DFT results

DFT (r2SCAN) run on SrCu2Al9 (I41/amd) finished: L* value = 90, a* value = 1, CIE 1976 b* coordinate = 2, CIELAB chroma C* = 2
DFT (r2SCAN) run on YMgAu2 (P4/mmm) finished: real part of the dielectric function at 633 nm = -15, Im(ε) at 633 nm = 10
DFT (r2SCAN) run on Ag2Au4Zn (Cmmm) finished: maximum ρλ over the transport axes = 14.3 ×10⁻¹⁶ Ω m²
DFT (r2SCAN) run on V3Zn (Cmmm) finished: average Bader charge of V = 0.17 e, average Bader charge of Zn = -0.52 e
DFT (r2SCAN) run on Ca2Ag3Al (P63/mmc) finished: occupation n_4d per Ag atom = 9.8, mean energy of the filled silver 4d states measured from the Fermi level = -5.07 eV, occupation n_3p per Al atom = 3.2, mean energy of the filled aluminum 3p states measured from the Fermi level = -2.00 eV
r2SCAN+rVV10 shifted to the HSE06 gap run on K3NdAs2S8 (C2/c) (remark: 4f levels left out) finished: direct-transition absorption onset at α = 1 × 10⁴ cm⁻¹ = 3.20 eV, calculated absorption onset energy minus bandgap = 0.45 eV, direct-transition absorption onset at α = 10 × 10⁴ cm⁻¹ = 3.58 eV, coefficient of direct absorption for 589 nm light = 0.00 per μm, theoretical maximum power conversion efficiency of a 0.5 μm thick solar cell from direct absorption = 2.7 %
DFT (r2SCAN) run on Ba3Sn5 (Cmcm), 119Sn Mössbauer spectrum finished: average isomer shift relative to CaSnO3 or SnO2 = 2.25 mm/s
DFT (r2SCAN) run on Rh3GeB (P4/mbm) finished: average Bader volume per Rh atom = 15.2 Å^3, average Bader volume per Ge atom = 13.6 Å^3, average Bader volume per B atom = 6.0 Å^3
DFT (r2SCAN) run on Ti2RhPt5 (Pbam) finished: R at λ = 450 nm = 69 %, R at λ = 550 nm = 62 %, R at λ = 633 nm = 62 %, R at λ = 650 nm = 62 %
DFT (r2SCAN) run on Sr3RhSn2 (Pnma) finished: formation energy per atom = -0.64 eV atom⁻¹
r2SCAN+U run on K2VF6 (C2/m) finished: Vzz(K) = -0.31 ×10²¹ V/m², K quadrupolar asymmetry parameter ηQ = 0.90, magnitude of CQ(K) = 0.449 MHz, highest nuclear quadrupole resonance frequency of potassium = 0.253 MHz, Vzz(V) = 11.7 ×10²¹ V/m², V quadrupolar asymmetry parameter ηQ = 0.19
r2SCAN+U run on Sr2TaMoO6 (I4/m) finished: max. atomic-sphere spin moment ms = 1.66 Bohr magnetons
DFT (r2SCAN) run on SrRhGeN (P4/nmm) finished: Vzz(Ge) = -10.5 ×10²¹ V/m², Ge quadrupolar asymmetry parameter ηQ = 0.00, magnitude of CQ(Ge) = 49.7 MHz, highest nuclear quadrupole resonance frequency of germanium = 8.28 MHz, Vzz(N) = 2.59 ×10²¹ V/m², N quadrupolar asymmetry parameter ηQ = 0.00
DFT (r2SCAN) run on K3Ca2TaO6 (C2/m) finished: DOS effective mass md* of the conduction band = 1.1 m0, effective density of states in the conduction band at 300 K = 3e+19 per cm³, energy separation to the next conduction band = 0.55 eV, hole effective mass mp* = 4.7 m0, m*_DOS,h = 13 m0, valence-band effective DOS at 300 K = 1.2e+21 per cm³
DFT (r2SCAN) run on CaLa8Rh4 (C2/m) finished: DOS at EF = 0.81 per eV per atom
r2SCAN+rVV10 shifted to the HSE06 gap run on B3N3H3F3 (R-3c) finished: direct-transition absorption onset at α = 1 × 10⁴ cm⁻¹ = 7.98 eV, calculated absorption onset energy minus bandgap = 0.98 eV, direct-transition absorption onset at α = 10 × 10⁴ cm⁻¹ = 8.12 eV, coefficient of direct absorption for 589 nm light = 0.00 per μm, theoretical maximum power conversion efficiency of a 0.5 μm thick solar cell from direct absorption = 0.0 %